First-principles data

SOGGA predicts that Ru5Ge (P2/m, monoclinic) has a formation energy per atom of 0.05 eV atom⁻¹.
r2SCAN+SOC gives TiAu4Al3 (P4/mmm, tetragonal) a formation energy per atom of -0.41 eV atom⁻¹.
PBEsol gives ScAlN2 (Pmmn, orthorhombic) a formation energy per atom of -1.63 eV atom⁻¹.
PBEsol gives MgAl2GeN4 (I-42m, tetragonal) a formation energy per atom of -1.07 eV atom⁻¹.
r2SCAN gives TiMoAu (P4/nmm) a formation energy per atom of -0.35 eV atom⁻¹.
LDA predicts that TiNbAl6 (Cmmm, orthorhombic) has a formation energy per atom of -0.43 eV atom⁻¹.
HSE06 predicts that Ti4IrRh (P4/mmm, tetragonal) has a formation energy per atom of -0.81 eV atom⁻¹.
r2SCAN gives CsKCa2As2 (P4mm, tetragonal) a formation energy per atom of -1.04 eV atom⁻¹.
r2SCAN predicts that CuAu2NiIn (P3m1, trigonal) has a formation energy per atom of 0.13 eV atom⁻¹.
MACE-MPA-0 (machine-learned potential) predicts that Zr4N (Cmmm, orthorhombic) has a formation energy per atom of -0.72 eV atom⁻¹.
r2SCAN gives Ta3Nb5Mo4 (I4/mmm, tetragonal) a formation energy per atom of -0.11 eV atom⁻¹.
r2SCAN-L predicts that As3AlN3Sb (Cm, monoclinic) has a formation energy per atom of 0.24 eV atom⁻¹.
PBEsol gives Sr2Ni2In5Sn (C2, monoclinic) a formation energy per atom of -0.37 eV atom⁻¹.
HSE06 gives MgLa2Y (I-4m2, tetragonal) a formation energy per atom of 0.02 eV atom⁻¹.
HSE06 gives LiGaSn (Fmmm, orthorhombic) a formation energy per atom of -0.13 eV atom⁻¹.
HSE06 gives Ge2SSe2Te (P3m1) (remark: doubtful: it includes the strain energy of another functional's geometry) a formation energy per atom of -0.05 eV atom⁻¹.
SCAN predicts that Ca2Al2Se5 (P-3m1, trigonal) (remark: doubtful: it includes the strain energy of another functional's geometry) has a formation energy per atom of -1.50 eV atom⁻¹.
LDA predicts that Sc5N4 (R-3m, rhombohedral) (remark: doubtful: it includes the strain energy of another functional's geometry) has a formation energy per atom of -2.12 eV atom⁻¹.
r2SCAN+SOC gives Li3VS3Se (R3m, rhombohedral) a formation energy per atom of -1.24 eV atom⁻¹.
rev-vdW-DF2 predicts that YPdAuAg (I-4m2, tetragonal) (remark: doubtful: it includes the strain energy of another functional's geometry) has a formation energy per atom of -0.64 eV atom⁻¹.
MACE-MPA-0 (machine-learned potential) gives LiKO (R3m, rhombohedral) a formation energy per atom of -1.39 eV atom⁻¹.
r2SCAN gives Ti2AlSiGe (Imm2, orthorhombic) a formation energy per atom of -0.52 eV atom⁻¹.
PBEsol predicts that KBeSb (P6_3/mmc, hexagonal) has a formation energy per atom of -0.23 eV atom⁻¹.
r2SCAN predicts that TiV5C3 (R3, rhombohedral) has a formation energy per atom of -0.61 eV atom⁻¹.
r2SCAN predicts that Al5P2Sb3 (I-4m2, tetragonal) has a formation energy per atom of -0.39 eV atom⁻¹.
optPBE-vdW gives Ba4LiZn (P4/mmm, tetragonal) a formation energy per atom of -0.08 eV atom⁻¹.
PBEsol predicts that CuTlI4 (I-4, tetragonal) has a formation energy per atom of -0.44 eV atom⁻¹.
HSE06 gives Fr4CuBr3 (Cmmm, orthorhombic) a formation energy per atom of -1.29 eV atom⁻¹.
r2SCAN gives CdZnGe2P4 (I-4, tetragonal) a formation energy per atom of -0.22 eV atom⁻¹.
HSE06+D3(BJ) predicts that Lu2S2BrI (Pmm2) has a formation energy per atom of -2.28 eV atom⁻¹.
r2SCAN predicts that PbZn4Te2Se3 (Cm, monoclinic) has a formation energy per atom of -0.62 eV atom⁻¹.
vdW-DF3-opt1 gives PbGeSi3 (R3m, rhombohedral) (remark: doubtful: it includes the strain energy of another functional's geometry) a formation energy per atom of 0.26 eV atom⁻¹.